Relaxed structures from a DFT study of interstitial O near the interface of amorphous Al2O3 on amorphous In3GaZn2O8

They can include metastable forms and reference structures, such as a clean host or a free molecule. Learned potentials proposed many of the starting structures, and made any amorphous part.

A periodic cell (Al52Ga10In30O158Zn20), relaxed in r2SCAN:
270
Lattice="11 0 0 0 11 0 0 0 26.1985" pbc="T T T"
O 0.389 10.115 0.195
In 8.294 3.497 0.32
O 7.531 9.434 0.251
In 2.521 3.73 0.591
O 5.561 7.088 0.591
Zn 3.58 0.359 0.781
Zn 6.933 0.196 0.864
O 9.259 5.18 0.975
Ga 5.72 5.199 1.053
In 3.493 7.431 1.098
In 9.385 9.127 1.133
O 5.952 3.158 1.157
O 1.349 7.751 1.185
O 3.837 5.191 1.4
In 0.113 6.045 1.448
Zn 0.02 2.498 1.594
O 9.156 2.264 1.724
O 3.269 9.686 1.723
O 3.273 2.063 1.896
Zn 1.332 9.736 1.96
O 1.015 4.03 2.281
O 9.379 7.495 2.444
O 5.825 0.111 2.452
O 0.834 0.837 2.539
O 8.803 10.567 2.556
O 6.52 5.599 2.746
Zn 8.445 5.705 2.669
In 5.294 2.121 2.818
O 3.95 7.248 3.161
Ga 2.314 1.573 3.444
Zn 4.055 5.174 3.394
Ga 10.301 0.148 3.464
Zn 8.817 2.757 3.539
In 4.275 9.492 3.549
O 0.527 6.549 3.634
O 0.182 9.474 3.597
O 7.116 1.98 3.966
O 9.396 4.529 4.026
Ga 10.116 7.744 4.15
O 3.571 0.439 4.244
O 4.653 3.537 4.217
O 6.133 8.929 4.186
In 7.233 10.707 4.178
In 0.592 4.471 4.335
Zn 2.293 7.146 4.262
In 6.365 6.883 4.537
O 9.972 1.503 4.61
O 1.718 2.608 4.838
O 2.61 5.318 4.822
O 8.469 7.139 5.056
O 2.934 8.755 5.159
Zn 1.133 9.467 5.33
O 8.768 10.142 5.609
In 6.286 2.905 5.656
O 6.782 5.008 5.679
O 10.767 8.132 5.899
Zn 4.308 0.524 6.037
O 6.358 0.504 6.04
In 3.133 3.874 6.13
In 8.891 5.044 6.078
O 0.035 4.869 6.337
O 5.209 7.036 6.307
Zn 1.124 1.571 6.425
In 9.037 1.05 6.462
O 4.497 2.383 6.622
O 8.113 2.999 6.767
O 1.266 10.665 6.78
In 8.781 8.424 6.901
Zn 0.316 6.606 7.092
In 3.845 8.312 7.092
Zn 5.842 5.54 7.331
O 10.587 1.818 7.502
O 2.061 2.832 7.632
O 4.287 10.345 7.599
O 9.284 6.466 7.699
O 1.74 7.842 7.742
O 4.129 4.736 8.024
Ga 0.887 9.534 8.142
In 6.375 10.762 8.09
O 7.224 8.783 8.286
O 8.265 0.632 8.401
In 3.899 2.588 8.694
O 10.116 9.275 8.732
O 5.867 1.781 8.946
In 7.724 2.827 8.876
O 6.795 4.843 8.919
In 0.304 3.004 8.976
O 4.212 8.108 9.217
Zn 8.571 5.651 9.33
O 9.444 3.889 9.694
Zn 2.311 7.591 9.678
O 1.721 9.704 9.791
In 3.875 10.147 9.838
O 3.169 1.117 9.981
In 4.731 5.242 9.987
In 9.226 0.11 10.132
O 1.865 3.751 10.155
O 0.466 6.936 10.162
Ga 10.129 8.149 10.248
In 6.702 8.226 10.284
O 5.976 10.289 10.288
O 10.788 1.394 10.369
Zn 1.413 0.447 10.644
O 8.629 7.133 10.64
O 4.504 3.315 10.782
Zn 5.882 1.731 10.923
O 7.906 1.726 10.894
O 3.056 6.31 10.992
O 5.847 6.501 11.104
In 1.178 5.37 11.331
Ga 2.835 2.79 11.519
O 9.913 9.578 11.496
In 9.327 2.852 11.876
O 3.647 9.549 11.982
O 0.151 3.611 12.209
In 4.372 7.482 12.209
O 2.036 1.286 12.308
Zn 9.16 6.208 12.526
O 6.2 8.644 12.498
Zn 5.46 10.411 12.599
O 5.261 1.285 12.689
O 8.274 4.531 12.752
O 2.569 4.13 12.858
O 0.066 5.922 13.191
O 9.898 1.221 13.28
Ga 10.01 9.123 13.324
O 8.74 7.783 13.527
Ga 0.722 1.339 13.567
Al 0.895 4.227 13.69
In 2.469 9.481 13.684
O 0.655 8.405 13.783
O 3.429 7.544 14.003
O 5.512 3.956 14.069
Al 7.269 4.274 14.144
Ga 5.806 2.083 14.207
Zn 3.684 4.624 14.341
In 7.045 8.538 14.397
O 7.609 2.547 14.549
O 6.341 10.476 14.608
O 1.302 10.942 14.612
O 0.846 2.777 14.681
Al 0.761 6.867 14.788
O 1.542 5.245 14.942
O 9.435 9.952 14.906
In 9.054 1.091 15.227
O 7.355 5.656 15.308
O 3.187 9.502 15.718
O 10.245 7.133 15.799
O 5.184 1.579 15.91
O 4.044 5.835 15.914
Al 3.589 7.694 15.867
O 5.723 7.691 15.883
Al 6.089 0.059 16.235
Al 9.924 8.881 16.246
O 2.963 3.525 16.295
Al 8.693 6.431 16.312
O 1.893 7.147 16.268
Al 1.844 10.535 16.303
Al 1.184 2.653 16.422
Al 5.754 5.847 16.355
O 10.304 2.062 16.638
Al 2.265 5.285 16.573
O 8.233 8.2 16.689
O 7.76 0.353 16.788
O 1.968 1.164 16.95
Al 4.467 2.876 16.963
O 0.331 9.7 16.98
O 0.554 4.184 17.215
O 5.728 4.166 17.159
O 8.863 5.043 17.379
O 5.528 9.836 17.372
Al 9.793 3.509 17.524
Al 6.557 8.282 17.462
O 8.006 2.803 17.891
O 6.697 6.387 17.886
O 3.935 7.766 17.862
Al 7.255 4.372 18.079
O 2.606 10.262 18.238
Al 7.892 1.144 18.369
O 2.511 5.329 18.359
Al 4.116 9.423 18.352
O 4.193 2.019 18.464
Al 0.849 9.597 18.715
Al 2.506 1.136 18.761
Al 2.734 6.963 18.893
O 1.41 2.547 18.998
Al 1.14 4.356 19.064
O 6.448 0.542 19.208
O 1.35 7.977 19.202
O 6.829 8.521 19.223
O 10.083 3.427 19.316
O 10.17 9.05 19.318
O 9.318 0.82 19.383
O 0.014 5.694 19.488
O 0.775 0.176 19.634
Al 10.86 1.828 19.645
Al 7.216 6.784 19.669
O 7.48 4.74 19.833
Al 10.685 7.398 19.934
Al 5.054 1.509 19.964
O 8.921 6.781 20.03
Al 9.424 5.004 20.06
O 4.538 9.358 20.148
Al 6.38 9.959 20.321
Al 9.489 10.306 20.303
O 3.363 0.851 20.423
O 3.449 6.764 20.506
O 5.926 6.381 20.837
O 5.901 2.821 20.934
O 1.844 4.323 20.9
O 7.973 10.166 21.103
Al 6.096 4.632 21.293
Al 4.818 7.753 21.275
O 5.56 0.34 21.436
O 0.383 1.881 21.382
Al 0.927 0.171 21.535
Al 3.779 10.45 21.523
Al 2.953 5.501 21.619
O 2.061 9.813 21.587
O 0.15 7.393 21.652
O 9.759 4.67 21.767
O 10.393 10.369 21.798
O 6.175 8.742 21.955
Al 1.388 3.093 22.085
O 4.362 4.553 22.176
Al 6.432 1.687 22.268
Al 1.697 8.145 22.413
Al 0.168 5.751 22.59
O 3.642 8.28 22.57
O 8.123 2.131 22.699
Al 7.564 9.479 22.677
O 7.149 4.769 22.803
O 1.952 6.323 22.806
Al 8.704 3.859 22.924
O 2.779 2.376 22.968
O 0.712 4.068 23.329
O 3.953 10.88 23.345
O 1.004 0.387 23.491
Al 4.13 3.388 23.503
O 8.987 8.832 23.509
Al 10.452 9.956 23.494
O 7.034 10.958 23.65
O 5.571 2.356 23.68
Al 2.639 0.867 23.911
O 0.743 8.767 23.891
O 10.15 5.943 24.023
O 5.011 6.388 24.036
Al 8.349 1.203 24.248
Al 6.548 5.693 24.227
Al 4.124 7.842 24.201
Al 5.379 10.724 24.394
Al 9.294 7.349 24.51
O 9.794 0.271 24.598
O 9.28 3.49 24.564
O 7.574 7.03 24.842
O 5.375 9.017 24.813
Al 10.97 4.098 24.916
O 3.993 3.379 25.276
O 2.811 8.023 25.35
Al 0.489 0.699 25.377
O 2.316 0.776 25.596
Al 5.66 2.562 25.605
O 6.56 4.53 25.559
O 7.432 1.734 25.664
Al 1.017 8.426 25.661
O 5.161 0.727 25.839
O 0.355 2.452 25.825
Al 6.548 8.14 25.823
O 10.24 7.839 25.9
O 1.048 5.033 25.982

A periodic cell (Al104Ga20In60O317Zn40), relaxed in HSE06:
541
Lattice="11 11 0 -11 11 0 0 0 26.1985" pbc="T T T"
O -3.466 9.46 0.246
O 7.538 9.46 0.249
O 0.327 10.055 0.205
O 0.331 21.052 0.202
In -2.758 3.516 0.403
In -2.758 14.513 0.399
O -5.469 7.176 0.614
O 5.528 7.176 0.61
In 2.581 3.749 0.665
In 2.582 14.75 0.66
Zn -4.075 11.217 0.815
Zn 6.931 11.223 0.803
Zn -7.407 11.338 0.777
Zn 3.599 11.336 0.775
O -1.761 5.166 1.023
Ga -5.259 5.295 1.048
O -1.754 16.158 1.023
Ga -5.258 16.296 1.049
In 3.461 7.461 1.095
O 1.309 7.704 1.137
In -1.622 9.085 1.086
O -5.009 14.186 1.143
O 5.995 14.19 1.142
In 3.465 18.461 1.095
O 1.315 18.702 1.131
In -1.618 20.084 1.088
O 3.872 5.218 1.417
In 0.099 6.001 1.422
O 3.87 16.219 1.417
In 0.104 17.001 1.416
Zn 0.059 2.401 1.619
Zn 0.058 13.408 1.61
O -1.813 2.251 1.709
O -7.728 9.667 1.746
O 3.27 9.668 1.746
O -1.813 13.253 1.713
Zn -9.665 9.706 1.949
O -7.696 13.032 1.921
O 3.303 13.032 1.916
Zn 1.333 9.709 1.95
O 1.05 3.964 2.273
O 1.052 14.97 2.268
O -1.54 7.483 2.405
O -5.139 11.126 2.442
O 5.863 11.124 2.428
O -1.524 18.475 2.402
O -2.141 10.495 2.581
O 8.866 10.494 2.579
O -10.128 11.782 2.574
O 0.869 11.79 2.572
Zn -2.534 5.721 2.726
Zn -2.521 16.714 2.727
O -4.473 5.666 2.756
In -5.639 13.127 2.787
In 5.362 13.12 2.777
O -4.462 16.668 2.75
O -7.075 7.264 3.148
O 3.913 7.263 3.146
Zn 4.136 5.182 3.423
Zn 4.148 16.172 3.422
Zn -2.117 2.705 3.541
Ga -0.668 11.082 3.502
Ga 10.333 11.075 3.513
Ga -8.646 12.527 3.478
Ga 2.354 12.533 3.475
Zn -2.114 13.705 3.547
O 0.573 6.49 3.603
In -6.727 9.44 3.578
O 0.252 9.434 3.63
In 4.266 9.436 3.579
O 0.592 17.495 3.607
O 0.26 20.43 3.632
O 7.17 12.954 3.95
O -1.555 4.491 4.02
O -3.833 12.962 3.955
O -1.544 15.489 4.028
Ga -0.794 7.723 4.112
Ga -0.779 18.722 4.111
O -4.853 8.932 4.199
O 6.144 8.926 4.187
In -3.731 10.7 4.169
In 7.263 10.696 4.155
O -6.255 14.517 4.188
O 4.745 14.5 4.178
In 0.656 4.425 4.313
Zn 2.316 7.097 4.292
O -7.459 11.345 4.289
O 3.534 11.343 4.284
In 0.667 15.431 4.311
Zn 2.337 18.093 4.304
O -0.948 1.479 4.611
In -4.56 6.907 4.593
In 6.451 6.903 4.584
O -0.963 12.466 4.619
O 2.67 5.266 4.83
O 2.689 16.259 4.834
O 1.785 2.575 4.881
O 1.781 13.575 4.882
O -2.453 7.136 5.001
O -2.442 18.143 4.995
O -8.038 8.695 5.231
O 2.943 8.697 5.222
Zn 1.183 9.482 5.384
Zn 1.203 20.48 5.381
O -2.172 10.168 5.609
O 8.837 10.176 5.58
In -4.671 13.891 5.625
In 6.318 13.884 5.614
O -4.142 4.996 5.682
O -4.119 16.001 5.681
O -0.153 8.087 5.883
O -0.146 19.098 5.888
Zn -6.655 11.512 6.046
O -4.632 11.499 6.004
Zn 4.332 11.51 6.043
O 6.351 11.49 5.989
In -2.036 4.98 6.053
In -2.016 15.973 6.066
In 3.139 3.883 6.207
In 3.123 14.88 6.228
O 0.111 4.849 6.284
O -5.82 6.948 6.281
O 5.171 6.935 6.253
O 0.133 15.866 6.284
Zn 1.183 1.591 6.522
In -1.837 12.041 6.501
In 9.164 12.049 6.479
Zn 1.171 12.588 6.52
O -6.465 13.395 6.61
O 4.529 13.393 6.612
O -2.876 2.946 6.745
In -2.104 8.405 6.849
O -2.876 13.95 6.763
In -2.103 19.41 6.825
O -9.807 10.658 6.858
O 1.158 10.656 6.867
Zn 0.38 6.568 7.062
In 3.894 8.25 7.11
In -7.092 8.269 7.131
Zn 0.389 17.581 7.071
Zn -5.139 5.469 7.316
Zn -5.123 16.48 7.31
O -0.383 2.004 7.501
O -0.396 13.071 7.463
O -1.651 6.407 7.633
O -6.667 10.301 7.605
O 4.319 10.283 7.593
O -1.636 17.419 7.636
O 2.139 2.837 7.739
O 2.137 13.81 7.753
O 1.798 7.753 7.851
O 7.184 8.741 7.941
O 1.803 18.773 7.857
O -3.812 8.751 7.976
In -4.534 10.774 8.014
In 6.443 10.757 7.995
O 4.188 4.719 8.074
O 4.169 15.71 8.082
Ga 0.941 9.459 8.215
Ga 0.945 20.477 8.213
O -2.612 11.566 8.431
O 8.361 11.558 8.386
In 4.009 13.526 8.706
In -6.98 13.554 8.697
O -0.802 9.1 8.754
In 7.777 13.771 8.844
O -0.808 20.159 8.771
O -4.178 4.806 8.917
O -5.026 12.736 8.934
O 5.955 12.711 8.936
In -3.198 13.794 8.866
O -4.159 15.84 8.919
In 0.379 3.012 9.095
In 0.371 13.995 9.101
Zn -2.368 5.585 9.24
O 4.381 8.013 9.201
O -6.62 8.051 9.239
Zn -2.341 16.603 9.256
O -1.557 3.835 9.691
O -1.537 14.855 9.73
Zn 2.268 7.507 9.807
In 6.56 8.137 9.834
O 1.842 9.629 9.825
O -9.162 9.664 9.824
In -7.025 10.134 9.841
In 3.975 10.086 9.847
Zn 2.273 18.521 9.808
In -4.424 8.167 9.879
In 4.818 5.233 10.039
O 3.295 12.043 9.982
O -7.723 12.09 9.977
In 4.801 16.211 10.045
O -4.908 10.196 10.166
O 6.083 10.156 10.156
In 9.27 11.098 10.172
Ga -0.854 8.053 10.317
In -1.748 11.126 10.253
O -0.092 12.284 10.303
Ga -0.857 19.08 10.325
O -0.126 1.33 10.35
O 1.81 3.77 10.377
O -2.499 7.191 10.395
O 1.787 14.776 10.385
O -2.502 18.219 10.393
O 0.519 6.913 10.623
O 0.507 17.923 10.584
Zn -9.475 11.448 10.657
Zn 1.549 11.42 10.664
O -6.39 14.287 10.708
O 4.58 14.267 10.725
Zn -5.03 12.716 10.939
O -3.017 12.734 10.911
Zn 5.948 12.668 10.939
O 7.964 12.682 10.874
O 3.202 6.327 11.049
O 3.194 17.323 11.046
O -4.999 6.513 11.117
O 5.995 6.541 11.127
O -1.17 9.509 11.504
O -1.156 20.542 11.502
Ga -8.025 13.804 11.552
Ga 2.939 13.817 11.57
In -1.763 2.961 11.846
In 1.414 5.332 11.834
In 1.361 16.342 11.819
In -1.764 14.016 11.932
O 3.714 9.541 12.011
O -7.268 9.597 11.983
Zn -3.141 6.395 12.133
In -6.514 7.552 12.21
Zn -3.15 17.453 12.152
In 4.47 7.494 12.293
O -8.905 12.343 12.303
O 2.081 12.346 12.309
O -0.147 3.996 12.412
O -0.089 14.921 12.538
O -3.034 4.532 12.592
O -3.073 15.578 12.574
O -4.743 8.589 12.657
O 5.353 12.226 12.702
O -5.651 12.261 12.691
O 2.893 4.124 12.838
O 6.197 8.554 12.759
Zn 5.503 10.341 12.817
Zn -5.462 10.372 12.768
O 2.843 15.131 12.858
O -0.98 1.425 13.307
Ga -1.088 8.96 13.288
O -1.008 12.328 13.268
Ga -1.085 20.019 13.296
O -2.314 7.574 13.491
O -2.316 18.645 13.484
Ga 0.838 1.474 13.596
In -8.518 9.524 13.643
Ga 0.803 12.459 13.589
O 0.613 8.398 13.74
In 2.454 9.459 13.657
O 0.837 16.835 13.846
O 0.624 19.494 13.759
O 0.874 5.689 13.981
O 3.388 7.533 14.007
O -7.501 7.639 13.959
Al -0.05 4.235 14.134
Ga 5.908 13.029 14.233
Ga -5.101 13.092 14.207
O -5.306 14.931 14.248
O 5.715 14.879 14.212
Zn 3.954 15.558 14.229
Al -3.447 4.207 14.275
Al -3.441 15.253 14.273
Al 0.054 15.314 14.277
Zn 3.854 4.503 14.358
O -3.291 13.436 14.453
O 7.709 13.413 14.49
In -3.871 8.523 14.563
In 7.124 8.534 14.616
O -9.643 11.009 14.58
O 1.343 10.968 14.567
O 0.929 2.911 14.739
O -4.654 10.456 14.659
O 6.332 10.485 14.703
O -1.602 9.909 14.816
O 9.4 9.965 14.83
O 0.888 13.83 14.799
Al 0.745 7.093 14.939
O -1.599 15.523 14.936
Al 0.734 18.162 14.934
O -1.562 4.504 15.007
In -1.895 12.047 15.178
In 9.141 12.09 15.22
O -3.721 5.692 15.35
O -3.718 16.734 15.359
O 3.044 9.372 15.734
O -7.85 9.502 15.7
Al -7.295 7.748 15.781
O 4.096 16.785 15.796
O 4.04 5.774 15.903
Al -2.032 5.962 15.946
O -0.799 7.246 15.85
Al 3.625 7.629 15.855
O -5.362 7.698 15.935
O -5.769 12.584 15.914
O -0.824 18.286 15.857
O 5.605 7.69 15.959
O 5.223 12.597 15.954
Al -2.01 16.931 15.951
O 0.699 16.001 16.132
O 2.031 18.062 16.101
O 1.907 6.869 16.214
O 2.995 3.531 16.292
Al -1.241 8.946 16.297
Al 1.796 10.503 16.262
Al -9.166 10.553 16.269
Al -4.892 11.061 16.267
Al 6.128 11.083 16.323
Al -1.254 19.986 16.305
Al -5.216 5.866 16.381
Al 5.764 5.863 16.38
O 2.933 14.554 16.38
Al 1.211 2.657 16.492
Al 1.211 13.565 16.53
O -2.922 8.464 16.62
O 8.055 8.524 16.638
Al 2.493 16.332 16.55
O -0.624 2.078 16.684
Al 2.376 5.194 16.709
O -0.715 12.967 16.715
O -3.219 11.389 16.781
O 7.812 11.424 16.804
O 0.273 9.704 16.944
O 2.044 12.101 16.918
O -8.966 12.165 16.912
O 0.286 20.736 16.926
Al -6.48 13.867 16.96
Al 4.485 13.886 16.982
O 0.64 4.313 17.067
O 0.386 15.11 17.197
O -5.302 15.195 17.217
O 5.698 15.201 17.23
Al -1.234 3.578 17.416
O -5.511 9.848 17.391
O 5.475 9.857 17.413
O -2.122 5.158 17.523
Al -4.461 8.29 17.49
Al 6.518 8.286 17.497
Al -1.415 14.412 17.489
O -2.165 16.066 17.504
O 8.022 13.897 17.845
O 3.834 7.749 17.875
O -7.138 7.759 17.856
O -3.101 13.832 17.907
O -4.384 6.417 17.955
O -4.391 17.408 17.969
Al -3.755 4.467 18.109
Al -3.804 15.464 18.134
O -8.425 10.262 18.22
Al -6.923 9.415 18.338
O 2.569 10.246 18.257
O 2.421 16.36 18.328
Al 4.067 9.401 18.354
Al -3.142 12.157 18.361
Al 7.896 12.242 18.359
O 2.534 5.309 18.463
O -6.802 13.033 18.462
O 4.167 13.043 18.483
Al 0.819 9.619 18.687
Al -8.475 12.148 18.725
Al 2.51 12.121 18.75
Al 0.811 20.63 18.665
O 1.373 13.58 18.812
O 1.416 2.584 18.857
Al 2.681 17.985 18.912
Al 2.691 6.967 18.964
Al 1.088 4.38 19.087
Al 1.121 15.38 19.14
O 1.288 18.998 19.14
O -0.824 3.498 19.201
O 1.305 7.997 19.173
O -4.578 11.569 19.194
O 6.445 11.63 19.175
O -0.914 14.437 19.243
O -4.206 8.55 19.251
O 6.783 8.551 19.256
O -0.859 9.094 19.294
O -0.87 20.101 19.271
O -1.71 11.851 19.369
O 9.313 11.897 19.37
O 0.015 5.758 19.456
O 0.004 16.721 19.468
Al -0.129 1.863 19.559
O -10.237 11.21 19.571
O 0.766 11.217 19.576
Al -0.16 12.837 19.573
Al -3.812 6.818 19.689
Al -3.823 17.822 19.695
O -3.53 4.768 19.866
Al -0.356 7.441 19.917
O -3.55 15.764 19.884
Al -0.368 18.435 19.895
Al -1.59 5.051 19.962
O -2.101 6.82 20.034
Al -5.95 12.554 19.981
Al 5.049 12.568 19.984
Al -1.612 16.027 19.967
O -2.103 17.805 19.999
O -6.506 9.377 20.139
O 4.502 9.386 20.149
Al -4.659 9.997 20.307
Al 6.346 10.018 20.291
Al -1.551 10.34 20.282
Al 9.46 10.365 20.261
O -7.673 11.897 20.408
O 3.316 11.906 20.43
O 3.401 17.77 20.507
O 3.406 6.799 20.565
O 1.808 4.338 20.922
O -5.1 6.413 20.867
O 5.903 6.418 20.889
O 1.853 15.307 20.889
O -5.12 13.852 20.979
O 5.885 13.864 20.979
O -3.062 10.21 21.08
O 7.946 10.229 21.059
O 0.416 1.907 21.298
Al -6.214 7.784 21.271
Al 4.799 7.796 21.303
O 0.423 12.914 21.294
Al -4.902 15.659 21.336
Al 6.112 15.662 21.326
O -5.468 11.386 21.407
O 5.541 11.397 21.391
Al -7.236 10.502 21.483
Al 3.763 10.498 21.492
Al -10.075 11.193 21.469
Al 0.928 11.198 21.488
O -1.192 4.649 21.64
O 0.122 7.437 21.632
O -8.948 9.831 21.555
O 2.046 9.833 21.558
O -1.209 15.655 21.649
Al 2.922 16.522 21.646
O 0.11 18.44 21.611
Al 2.914 5.519 21.662
O 10.382 10.412 21.742
O -0.62 10.421 21.753
O -4.882 8.81 21.961
O 6.134 8.823 21.967
Al 1.344 3.112 22.096
Al 1.356 14.11 22.098
O 4.327 4.586 22.227
O 4.333 15.6 22.222
Al -4.527 12.698 22.311
Al 6.482 12.705 22.311
Al 1.667 8.166 22.398
Al 1.654 19.162 22.385
Al 0.081 5.765 22.529
Al 0.058 16.776 22.527
O -7.418 8.243 22.568
O 3.593 8.29 22.589
Al 7.523 9.603 22.649
Al -3.494 9.581 22.664
O -2.868 13.299 22.701
O 8.14 13.313 22.699
O -3.85 4.872 22.836
O 1.854 6.322 22.82
O -3.859 15.86 22.844
O 1.838 17.309 22.785
Al -2.207 4.12 22.991
O -8.273 13.417 23.02
O 2.737 13.436 23.026
Al -2.223 15.099 22.99
O 0.608 4.058 23.342
O -7.06 10.909 23.298
O 3.951 10.932 23.296
O 0.605 15.063 23.326
Al -0.603 9.988 23.44
O -10.015 11.407 23.442
O 0.996 11.43 23.438
Al -0.589 21.003 23.436
O -2.073 8.898 23.47
Al -6.89 14.4 23.527
Al 4.121 14.418 23.527
O -2.067 19.914 23.469
O -4.004 11.087 23.571
O 6.996 11.101 23.559
O -5.452 13.38 23.698
O 5.558 13.399 23.695
O -1.227 5.891 23.765
O -1.224 16.907 23.773
O 0.7 8.811 23.864
Al -8.386 11.857 23.884
Al 2.626 11.875 23.889
O 0.696 19.797 23.856
O -6.043 6.434 24.104
O 4.962 6.448 24.088
Al -4.494 5.766 24.243
Al -6.903 7.904 24.204
Al 4.099 7.915 24.216
Al -4.494 16.771 24.245
Al -5.624 10.805 24.343
Al 5.383 10.811 24.34
Al -2.489 12.499 24.261
Al 8.524 12.523 24.262
Al -1.802 7.38 24.418
Al -1.802 18.396 24.418
O -1.681 3.363 24.607
O -1.2 11.315 24.562
O 9.799 11.324 24.565
O -1.684 14.361 24.602
O -3.496 7.121 24.837
O -5.656 9.098 24.799
O 5.342 9.109 24.813
O -3.495 18.127 24.838
Al 0.054 3.825 24.974
Al 0.053 14.826 24.963
O 2.774 8.052 25.349
O -7.014 14.381 25.309
O 3.99 14.388 25.308
O 2.776 19.05 25.341
Al 0.503 0.587 25.36
Al 0.506 11.587 25.352
O -4.425 4.627 25.593
Al 0.972 8.404 25.625
O -8.678 11.609 25.558
O 2.324 11.61 25.56
O 7.438 12.789 25.65
Al -5.341 13.569 25.601
Al 5.665 13.577 25.597
O -4.427 15.631 25.596
Al 0.975 19.401 25.62
O -3.565 12.785 25.652
O -0.788 7.778 25.793
Al -4.501 8.214 25.816
Al 6.5 8.218 25.819
O -5.836 11.75 25.833
O 5.166 11.76 25.827
O 0.418 13.304 25.846
O -0.787 18.781 25.796
O 0.421 2.304 25.856
O 1.005 4.916 25.983
O 1.007 15.914 25.972
